Simulation summary

1. amorphous Al2O3 with 7.2 F per nm², RuO4 adsorbed, 1.11 nm² cell, gas at 10 Pa: transition-state theory on r2SCAN+rVV10 (remark: not checked against measurements; one patch of a glass that a learned potential made; the slab has a lower form) log10 θ_eq of the intact molecule at 250 °C, neglecting reactions -3.8
2. a-Si3N4 with an areal density of 4.3 per nm² for NH2 and 4.3 per nm² for NH, HfCl4 adsorbed on a full inhibitor layer of benzotriazole (bound by benzotriazole + NH2* → C6H4N3* + NH3; 3.4 per nm²), less one molecule per cell,, 1.16 nm² slab cell, gas phase at 10 Pa: transition-state theory on r2SCAN+rVV10 (remark: not checked against measurements; one patch of a glass that a learned potential made; the slab has a lower form; with estimated vibrations) log10 θ_eq of the intact molecule at 250 °C, neglecting reactions -2.2
3. SiOCH, modeled as methylated amorphous SiO2 with 2.8 Si-CH3 and 1.4 OH per nm², MoO2Cl2 adsorbed on a full inhibitor layer of butylphosphonic acid (bound by BuPO3H2 + OH* → PC4H10O3* + H2O; 0.7 per nm²), 1.45 nm² slab cell, gas phase at 10 Pa: transition-state theory on optB88-vdW//r2SCAN+rVV10 (remark: not checked against measurements; one patch of a glass that a learned potential made; the slab may have a lower form; with estimated vibrations) log10 θ_eq of the intact molecule at 400 °C, neglecting reactions -6.9
4. amorphous HfO2 surface bearing 6.7 OH groups per nm², tetrakis(dimethylamido)zirconium adsorbed, 1.19 nm² slab cell, gas phase at 10 Pa: transition-state theory on rev-vdW-DF2//r2SCAN+rVV10 (remark: not checked against measurements; one patch of a glass that a learned potential made) log10 θ_eq of the intact molecule at 250 °C, neglecting reactions -8.3
5. Mo (110), bare, HfCl4 adsorbed on a full inhibitor layer of (dimethylamino)trimethylsilane (bound by SiMe3(NMe2) → SiC5H14N* + ½ H2; 2.0 per nm²), less one molecule per cell,, 1.54 nm² slab cell, gas phase at 10 Pa: transition-state theory on rev-vdW-DF2//r2SCAN+rVV10 (remark: not checked against measurements; with estimated vibrations) log10 θ_eq of the intact molecule at 250 °C, neglecting reactions 0.0
6. W(110) + (2×1)-O(3-fold hollow) at θ = 1/2, (dimethylamino)trimethylsilane adsorbed, 1.13 nm² slab cell, gas phase at 10 Pa: transition-state theory on r2SCAN+rVV10 (remark: not checked against measurements) log10 θ_eq of the intact molecule at 250 °C, neglecting reactions -6.3
7. bare TiN(100) slab, bis(tert-butylimido)bis(dimethylamido)molybdenum adsorbed on a full inhibitor layer of acetic acid (bound by AcOH → C2H3O2* + ½ H2; 5.6 per nm²), 1.78 nm² slab cell, gas phase at 10 Pa: transition-state theory on r2SCAN+rVV10 (remark: not checked against measurements; its electronic state is in doubt; with estimated vibrations) log10 θ_eq of the intact molecule at 250 °C, neglecting reactions -10.8